Simulation summary

Compound; Symmetry; Functional; Result
Sc₂SnTe; I4₁/amd; r2SCAN+rVV10; "occupation n_5s per Te atom 1.7; tellurium 5s band centre (filled states only, Fermi level at zero) -12.26 eV; occupation n_5p per Te atom 4.6; tellurium 5p band centre (filled states only, Fermi level at zero) -3.93 eV"
Ba₄PtO₆; R3̄c; r2SCAN; "occupation n_5p per Ba atom 5.8; DOS-weighted average of E − E_VBM over occupied Ba 5p states -11.63 eV; occupation n_5d per Pt atom 7.7; DOS-weighted average of E − E_VBM over occupied Pt 5d states -3.66 eV; occupation n_2p per O atom 5.2; DOS-weighted average of E − E_VBM over occupied O 2p states -2.35 eV"
LaAgSn₂; Cmcm; r2SCAN; "occupation n_5s per Sn atom 1.4; tin 5s band centre (filled states only, Fermi level at zero) -7.72 eV; occupation n_5p per Sn atom 2.9; tin 5p band centre (filled states only, Fermi level at zero) -2.97 eV"
Sc₂Pt₉Au; P4/mmm; r2SCAN; "occupation n_3d per Sc atom 1.9; scandium 3d band centre (filled states only, Fermi level at zero) -3.14 eV; occupation n_5d per Pt atom 9.0; platinum 5d band centre (filled states only, Fermi level at zero) -3.28 eV; occupation n_5d per Au atom 9.7; gold 5d band centre (filled states only, Fermi level at zero) -4.24 eV"